{"formula": "HfO2", "sg": "Pca21", "case": "F on O's site next to Sr on Hf's site", "xc": "r2SCAN", "metastable (-1/0) CTL above the VBM [eV]": 0.19, "metastable (-2/-1) CTL above the VBM [eV]": 5.06, "metastable (-3/-2) CTL above the VBM [eV]": 4.79}